Calculated properties

| formula | case | method | remark | result |
|---|---|---|---|---|
| Mg at the fcc Cu Σ5 (310)[001] symmetric tilt GB | solute coverage of one atom per 0.81 nm² | DFT (PBEsol) | only its sign in r2SCAN was checked against measurements | Rice-Wang change in work of separation per solute atom, solute left in its as-cleaved position (negative if embrittling) 0.16 eV |
| Mg-doped Σ9 (114)[1-10] symmetric tilt grain boundary in bcc Mo | solute coverage of one atom per 0.84 nm² | DFT (PBEsol) | only its sign in r2SCAN was checked against measurements | Rice-Wang change in work of separation per solute atom, solute left in its as-cleaved position (negative if embrittling) -0.85 eV |
| F segregant at the Ti-terminated Ir(111)/TiN(111) coincidence interface | interfacial solute density of one atom per 1.02 nm², 16:13 surface cells in coincidence at 13.9°, TiN side strained by 0.8% and 0.8% | DFT (PBEsol) | the same calculation in r2SCAN missed its lab check; an idealized interface, with no sites tried inside the TiN; the conductor would break within itself first | solute-induced change in the work of separation per solute atom in the Rice-Wang model, solute on the TiN side after fracture (negative = embrittling) -4.41 eV |
| NiSi2 (fluorite, C1), Σ11 (113)[1-10] symmetric tilt GB, S on Si site | solute coverage of one atom per 0.72 nm² | DFT (r2SCAN) | not checked against measurements | Rice-Wang change in work of separation per solute atom, solute at its most stable site on either fracture surface (negative if embrittling) -0.67 eV; change in the Griffith work of interfacial separation due to the solute (most stable site on either fracture surface) -0.15 J m⁻²; segregation energy at the free surface for the solute in its preferred site on either fracture surface, zero at a substitutional site in bulk NiSi2 (negative = segregates) -2.34 eV |
| Cu at the Rh(111)/3C-SiC(111) coincidence interface with Si-terminated SiC | interfacial solute density of one atom per 0.75 nm², 4:3 surface cells in coincidence at 30°, SiC side strained by 0.7% and 0.7% | RPBE | the same calculation in r2SCAN missed its lab check; an idealized interface, with no sites tried inside the SiC; the conductor would break within itself first | effect of solute on work of separation, per solute atom, Rice-Wang (positive = cohesion-enhancing, negative = embrittling), Rh-side fracture surface carrying the solute -0.17 eV |
| S-segregated Cu(111)/Ti(0001) coincidence interface | one solute per 0.66 nm² of interface, lattice-matched at 4:3 surface cells with a 30° twist, mismatch strain of -0.6% and -0.6% taken up by Ti | DFT (r2SCAN) | this method missed its lab check; an idealized interface, with no sites tried inside the Ti; the conductor would break within itself first | effect of solute on work of separation, per solute atom, Rice-Wang (positive = cohesion-enhancing, negative = embrittling), Ti-side fracture surface carrying the solute -3.04 eV; segregation-induced change in ideal work of fracture per unit area, solute ending up on the Ti fracture surface -0.73 J m⁻² |
| P substituting for Al at the coincidence interface of NiAl(110) with Ru(0001) | one solute atom per 0.93 nm², matched at 8:15 surface cells, rotated by 30°, Ru strained by -0.2% and -2.2% | DFT (r2SCAN) | this method missed its lab check; an idealized interface, with no sites tried inside the Ru; the conductor would break within itself first | solute-induced change in the work of separation per solute atom in the Rice-Wang model, solute on the NiAl side after fracture (negative = embrittling) -0.44 eV; segregation-induced change in W_sep per unit area (solute staying on the NiAl fracture surface) -0.08 J m⁻² |
| H_i at the (211) twin in C11b WSi2 | solute coverage of one atom per 0.85 nm² | DFT (PBEsol) | not checked against measurements | Rice-Wang change in work of separation per solute atom, solute left in its as-cleaved position (negative if embrittling) -0.97 eV |
| Ni in hcp Ru at the symmetric tilt grain boundary with boundary plane (10-11) and rotation axis [1-210] | solute coverage of one atom per 0.66 nm² | RPBE | only its sign in r2SCAN was checked against measurements | Rice-Wang change in work of separation per solute atom, solute at its most stable site on either fracture surface (negative if embrittling) -0.24 eV |
| Cl substituting for Co at the coincidence interface of Si-terminated CoSi2(111) with β-Si3N4(0001) | interfacial solute density of one atom per 0.49 nm², 4:1 surface cells in coincidence at 0°, Si3N4 side strained by -1.2% and -1.2% | DFT (r2SCAN) | this method missed its lab check; an idealized interface, with no sites tried inside the Si3N4; may not be fully relaxed; the fracture surfaces are metastable; includes a transfer of charge that parted faces wouldn't have | solute-induced change in the work of separation per solute atom in the Rice-Wang model, solute on the Si3N4 side after fracture (negative = embrittling) -2.08 eV; segregation-induced change in W_sep per unit area (solute staying on the Si3N4 fracture surface) -0.68 J m⁻² |
| Cu at the coincidence interface of Ir(111) with O-terminated α-quartz SiO2(0001) | one solute atom per 0.83 nm², matched at 13:4 surface cells, rotated by 13.9°, SiO2 strained by -0.4% and -0.4% | RPBE | the same calculation in r2SCAN missed its lab check; an idealized interface, with no sites tried inside the SiO2; the partner has distorted; the fracture surfaces are metastable; the bare oxygen-rich face may have a lower form | effect of solute on work of separation, per solute atom, Rice-Wang (positive = cohesion-enhancing, negative = embrittling), Ir-side fracture surface carrying the solute 0.64 eV |
| Ti at the coincidence interface of Ru(0001) with N-terminated TiN(111) | one solute atom per 1.01 nm², matched at 16:13 surface cells, rotated by 13.9°, TiN strained by 0.3% and 0.3% | DFT (r2SCAN) | this method missed its lab check; an idealized interface, with no sites tried inside the TiN | effect of solute on work of separation, per solute atom, Rice-Wang (positive = cohesion-enhancing, negative = embrittling), Ru-side fracture surface carrying the solute 1.62 eV; segregation-induced change in ideal work of fracture per unit area, solute ending up on the Ru fracture surface 0.26 J m⁻² |
| F at the coherent interface of Ir(111) with Ru(0001) | one solute atom per 0.77 nm², matched at 1:1 surface cells, rotated by 0°, Ru strained by 0.5% and 0.5% | RPBE | the same calculation in r2SCAN missed its lab check; an idealized interface, with no sites tried inside the Ru; the conductor would break within itself first | effect of solute on work of separation, per solute atom, Rice-Wang (positive = cohesion-enhancing, negative = embrittling), Ru-side fracture surface carrying the solute -4.57 eV |
| carbon substituted for silicon at the (011) twin boundary in MnP-structured NiSi | solute coverage of one atom per 0.66 nm² | RPBE | not checked against measurements | Rice-Wang change in work of separation per solute atom, solute at its most stable site on either fracture surface (negative if embrittling) -0.75 eV |
| nitrogen incorporated interstitially at the coincidence phase boundary between (111)-oriented Al3Sc and (0001)-oriented ruthenium | one solute per 0.87 nm² of interface, lattice-matched at 3:13 surface cells with a 16.1° twist, mismatch strain of 2.7% and 2.7% taken up by Ru | DFT (PBEsol) | the same calculation in r2SCAN missed its lab check; an idealized interface, with no sites tried inside the Ru; the conductor would break within itself first | effect of solute on work of separation, per solute atom, Rice-Wang (positive = cohesion-enhancing, negative = embrittling), Ru-side fracture surface carrying the solute -0.23 eV |
| H segregant at the Ti-terminated Rh(111)/TiN(111) coincidence interface | interfacial solute density of one atom per 1.00 nm², 16:13 surface cells in coincidence at 13.9°, TiN side strained by -0.4% and -0.4% | DFT (PBEsol) | the same calculation in r2SCAN missed its lab check; an idealized interface, with no sites tried inside the TiN; the conductor would break within itself first | effect of solute on work of separation, per solute atom, Rice-Wang (positive = cohesion-enhancing, negative = embrittling), Rh-side fracture surface carrying the solute -0.50 eV |